ordered Hf₀.₂₅Zr₀.₂₅Ti₀.₅CuSi₂ [I4mm]
functional: r2SCAN
mean atomic volume: 14 Å³/atom

ordered W₀.₇₅Mo₀.₂₅O₃ [I4mm], at 9 gigapascals
functional: MS2
remark: doubtful
harmonic average of the effective mass of holes over crystal directions: 1.580 m0

CaLa2PbO6 [R-3], on the lattice of CaLa2GeO6
functional: HSE06
theoretical minimum direct band gap: 5.922 eV

Ag₂BeGeS₄ [I-4]
functional: PET-OMat-S (machine-learned potential)
C44: 26.57 GPa
Poisson's ratio (Hill): 0.339
aggregate compressional wave velocity VP: 4.673 km/s
aggregate shear-wave velocity VS: 2.306 km/s
θD^el: 283.2 K

Sn2Cd3Se2Te3 [R-3m]
functional: r2SCAN
density: 6.716 g/cm3
average nearest-neighbour interatomic distance: 2.996 Å
unit cell dimension a: 4.266 Å
lattice parameter c: 52.49 Å
Cd-site bond length averaged over the 6 nearest neighbours: 2.956 Å

CdKFBrCl [P1]
functional: r2SCAN
ΔE relative to the Pm ordered structure (57% unlike pairs): 0.271 meV per atom

As2Se3, sheet, -1.2% biaxial strain in its plane
functional: HSE06@PBE
theoretical energy band gap: 1.2 eV

rhombohedral molybdenum disulfide, under +3% shear between [1-100] and [0001]
functional: r2SCAN+rVV10
remark: doubtful
effective mass of electrons: 0.63 m0
experiment: MoS2 (P63/mmc): electron mass = 0.85 m_e (approximate, electron-doped surface layer, density of order 1e13 cm-2, ARPES)

CaGe₄O₄ [I4₁/amd]
functional: r2SCAN
theoretical energy band gap: 0.6 eV

hafnium monoxide [P-62m]
functional: optB88-vdW
D(E) averaged from about 0.2 eV below to about 0.2 eV above EF: 0.031 states/eV per atom

Mg₆SSeTe₄ [P3m1]
functional: SCAN0
theoretical minimum direct band gap: 3.634 eV

manganese rhodium cobalt silicide MnRhCoSi [F-43m]
functional: HSE12
D(E) averaged from about 0.2 eV below to about 0.2 eV above EF: 0.216 states/eV per atom
spin polarisation near the Fermi level: 47.25 %
maximum site-projected spin moment: 3.859 μ_B